{"compound": "BaPt₅In₂", "space_group": "Pnnm, No. 58", "method": "DFT (r2SCAN)", "average volume per atom [Å³ per atom]": 20.3}
{"compound": "Ag₂PtZrO₅", "space_group": "P4/mcc, No. 124", "method": "DFT (r2SCAN)", "average volume per atom [Å³ per atom]": 13.6}